DFT results

formula	symmetry	case	functional	remark	result
an O vacancy with added N near the interface of amorphous La2O3 on amorphous HfO2	-	0.5 Å into the amorphous HfO2 from interface 1	TASK	one site in one model; includes a wider rearrangement of the stack; the same calculation in HSE06 missed its lab check	E(+5/+4) − EV, with EV of amorphous La2O3 0.43 eV; E(+4/+3) − EV, with EV of amorphous La2O3 1.72 eV; E(+4/-1) − EV, with EV of amorphous La2O3 0.92 eV; E(+3/+1) − EV, with EV of amorphous La2O3 0.75 eV; E(+1/-1) − EV, with EV of amorphous La2O3 0.68 eV
hydroxylated α-Al2O3(0001) (15.3 bridging OH/nm²)	-	band of the Al-O stretch of OH bonded to two Al (mixed with the bend of OH bonded to two Al; the lower in wavenumber of 2 such; one mode per cell) at the reacting site after the step O-H* + Hf(MeCp)2Me(OMe) → O-Hf(MeCp)2(OMe)* + CH4, 1.4 nm² cell	r²SCAN+rVV10	the product may have lower forms	mean length of the bonds involved in the stretch 1.825 Å; interatomic force constant along the bond axis, from the Cartesian Hessian 10.1 eV/Å²
Al(acac)(CH3)2 adsorbed on Al/Cu-terminated η2-CuAl(001) (axes b < c < a)	-	acac: acetylacetonate	detailed balance with unit sticking on rev-vdW-DF2	this method missed its lab check on binding energies	log10(kd/s⁻¹) for desorption at 200 °C -2.8; log10(kd/s⁻¹) for desorption at 300 °C 1.2; log10(kd/s⁻¹) for desorption at 400 °C 4.0
wurtzite AlN	P63mc	Hf on Al's site next to Zr on Al's site, charge -1, spin 1/2, about Cs symmetry, nucleus: Zr with 5 N at 2.11 to 2.67 Å, part of the defect and with the most spin	PBEsol on HSE06 geometries	hardly checked against measurements for such a metal; the orbital term is left out, and may be large; the isotropic part lacks core polarization	⁹¹Zr anisotropic hyperfine coupling constant b (A∥ = a + 2b) 9.68 MHz
amorphous In-Ga-Zn-O (In:Ga:Zn = 2:3:1)	-	O atom (bonded to 3 In and 1 Zn; 3.19 Å from the defect) at an O vacancy (charge 0; the missing O was bonded to 2 In and 2 Ga; nearest metals Ga at 1.7 Å, In at 1.9 Å, Ga at 2.6 Å, In at 2.7 Å and Ga at 3.6 Å)	HSE06 on r²SCAN geometries	such values missed their lab check; a learned potential made the glass	¹⁷O quadrupole coupling C_Q (eQV_zz/h) -2.50 MHz
ZrCl4 adsorbed on bare β-Si3N4(10-10)	-	coverage 0.76 per nm², reacted: split into ZrCl2 (on N and Si) and 2 × Cl (on Si), 2 Zr-Cl bonds opened	rev-vdW-DF2//r²SCAN+rVV10	not checked against measurements; other products may be lower	reactive adsorption energy E_ads vs. gas-phase adsorbate (more negative = stronger binding) -6.35 eV
gaseous WHEt5	-	name: pentaethylhydridotungsten	ωB97M-V without VV10//ωB97X-D3(BJ)	-	permanent dipole moment 1.13 D
amorphous indium-zinc oxide (1:2 In:Zn)	-	O atom (neighbours Zn at 2.00 Å (which has 4 O), In at 2.13 Å (5 O), In at 2.19 Å (6 O), In at 2.20 Å (5 O)), defect-free, quenched sample 4	r²SCAN ΔSCF	not checked against measurements; a learned potential made the glass	ΔEB(O 1s) with respect to the pristine-film O average 0.22 eV
amorphous indium-gallium oxide (2:1 In:Ga)	-	O atom (bonded to 2 In and 1 Ga at 1.85 to 2.11 Å), defect-free, quenched sample 4	LAK on r²SCAN geometries	such values missed their lab check; a learned potential made the glass	¹⁷O quadrupole coupling C_Q (eQV_zz/h) 3.91 MHz
adsorbed SiH3SiHSiH3 on the mixed Ru/Si-terminated (110) surface of CsCl-type RuSi with a precoverage of 14.4 Si atoms per nm²	-	0.97 nm² cell	optB88-vdW//rev-vdW-DF2	the same calculation in rev-vdW-DF2 missed its lab check on clean surfaces; the surface itself rearranges	formation energy with SiH4(g) and H2(g) as reference states -0.81 eV
Si-H bond cleavage in SiH2(CH3)-H, a cluster model of H-rich SiC or SiCO, by aqueous OH⁻	-	3 further explicit waters, etchant at 1 mol/L, associative path	ωB97M-V/C-PCM//B3LYP-D4	this method missed its lab check	relative Gibbs energy of the post-reaction complex (25 °C, separated reactants as zero) -75.3 kJ mol⁻¹
N vacancy with added H near the interface of Si3N4 on the polar faces of GaN	-	3.9 Å into the GaN from interface 1, the Ga face, (0001), of GaN against Si3N4	HSE06 hybrid DFT	one site in one model; not checked against measurements	binding energy (positive if bound) relative to interstitial H 4.9 Å into the GaN, Fermi level at the CBM of GaN 1.80 eV
ferroelectric t-KNbO3(001) (P4mm) between (001)-oriented iridium plates with no voltage across them	-	16 cation planes thick, ending in NbO2 below and KO above, fcc Ir strained to fit the film, abrupt single-domain model, polarized toward the top interface, planes counted from the interface that the polarization points away from	r²SCAN+rVV10	not checked against measurements	average cation charge from Bader analysis in cation layer 7 2.85 e; average cation charge from Bader analysis in cation layer 8 0.83 e; average cation charge from Bader analysis in cation layer 9 2.85 e; average cation charge from Bader analysis in cation layer 10 0.83 e; average cation charge from Bader analysis in cation layer 11 2.85 e; average cation charge from Bader analysis in cation layer 12 0.83 e
MgZnSe2	P-4m2	As incorporated on the Se sublattice (AsSe), an ordered alloy	r²SCAN+rVV10	-	distance between As and its nearest neighbor Se in the +4 charge state 2.42 Å; displacement of As from the lattice site in charge state +4 1.85 Å; distance between As and its nearest neighbor Se in the +2 charge state 2.46 Å; displacement of As from the lattice site in charge state +2 1.07 Å
amorphous In-Ga oxide (In:Ga = 1:5)	-	metal with a share of the trapped electrons at an O vacancy holding one H (charge -1; with two electrons trapped on metals)	HSE06 on r²SCAN geometries	such values missed their lab check, which had only other elements; a learned potential made the glass; some sites may ionize in a larger cell; some sites include a lasting rearrangement of the glass; most sites are probably less stable than at charge +1	average absolute ¹¹⁵In quadrupole coupling constant C_Q over 13 sites occupied by In 333 MHz; lower end of the range of ¹¹⁵In C_Q magnitudes at 13 indium sites 125 MHz; maximum magnitude of the ¹¹⁵In quadrupolar coupling constant C_Q over 13 In sites 483 MHz; SD (1σ) of abs(C_Q) for ¹¹⁵In over 13 In sites 87 MHz
an extra Co atom in amorphous HfAl2O5	-	charge +1, Fermi level at mid-gap, mean over cells' lowest sites	r2SCAN meta-GGA	not checked against measurements; a learned potential made the glass	solution energy relative to bulk Co 0.93 eV; E_sol (ref. free Co atom) -3.70 eV
HfO2 (polar orthorhombic, No. 29) doped with Sc and Mo on 6.25% and 3.12% of the cation sites respectively	-	stress-free, one quasi-random Hf29Sc2MoO64 cell	GGA-PBEsol	-	mean strain-clamped static permittivity, electronic plus ionic 23.6; ε11^S (static, a = long axis) 20.7; static relative permittivity εr along the b axis at constant strain 26.0; ε33^S (static, polar axis c) 24.2
a Ge dangling bond (backed by two Ge and one O) near the interface of Al2O3 on Ge(001)	-	0.3 Å into the Ge from interface 2, the lower (001) face of Ge against Al2O3, total charge 0, reaction: Ge-H + HF → Ge-F + H2	HSE06 hybrid DFT	one path at one site in one model; the reactants have a lower arrangement; not checked against measurements	barrier for the forward reaction 1.39 eV
monoclinic HfO2	P21/c	F on O's site next to Sn on Hf's site, charge 0, spin 1/2, on the O site with 3 Hf at a mean 2.08 Å, about C1 symmetry, nucleus: O with 2 Hf at 2.04 to 2.06 Å and 1 Sn at 2.15 Å, 2.15 Å from the atom with the most spin	HSE06 hybrid DFT	this charge is never the stable one	net p-electron spin within the atom's projector augmented-wave sphere 0.042 electrons
solid Os(cod)(C7H7F) (C7H7F has SMILES Cc1ccc(F)cc1)	-	molecular crystal, space group P21/c, 4 formula units per primitive cell, hypothetical packing copied from the Ru analogue, an ordered model of a disordered crystal	rev-vdW-DF2	this method missed its lab check on differences between like compounds; this functional's sublimation energies depend on the pseudopotentials	energy of sublimation in the static-lattice approximation 113.0 kJ mol⁻¹; latent heat of sublimation at 298 K 107.7 kJ mol⁻¹; negative of the intermolecular contribution to the lattice energy (−U_inter) 114.7 kJ mol⁻¹; intramolecular energy change on going from the crystal conformation to the relaxed gas-phase conformation -1.6 kJ mol⁻¹
underdense amorphous InGaZnO4 of density 5.24 g/cm³	-	O atom (bonded to 3 In; to 4 In without the defect; 3.60 Å from the defect) at an O vacancy with one H 4.2 Å away (charge -1; as H on metal; the missing O was bonded to 2 In and 1 Zn; the metals nearest to the vacant site are In at 1.6 Å, In at 1.8 Å, Zn at 2.2 Å, Zn at 2.6 Å and In at 3.4 Å)	HSE06 on r²SCAN geometries	such values missed their lab check; a learned potential made the glass; metals trap two of the electrons, and in HSE06 such forms are almost never as stable as charge +1	¹⁷O quadrupole coupling C_Q (eQV_zz/h) 5.11 MHz
dissociation of AlH(CH3)2* into Al(CH3)2* and H* on the Al-terminated θ-CuAl2(001) surface precovered with 6.8 I atoms/nm²	-	1.46 nm² cell	RPBE//rev-vdW-DF2	the surface itself rearranges; the layer rearranges into a higher form than its reference, and a lower one may exist; any barrier to entering the layer is left out	saddle-point energy with respect to the gaseous reactant 0.61 eV
gas-phase ligand exchange Cu(hfac)(cod) + AlH3 → CuH(cod) + AlH2(hfac)	-	cod: 1,5-cyclooctadiene, hfac: hexafluoroacetylacetonate	r²SCAN-D4//ωB97X-D3(BJ)	not checked against measurements	ΔH_rxn at 298 K -53.0 kJ mol⁻¹
uncovered (0001) face of ruthenium	-	band of the symmetric W-C stretch of C bonded to O and W (one mode per cell) at the reacting site after the step W(CO)6 → W(CO)5* + CO*, 1.0 nm² cell	rev-vdW-DF2	not checked against measurements; the product may have lower forms	IR intensity per cell from the dynamic dipole normal to the surface 2.7 km/mol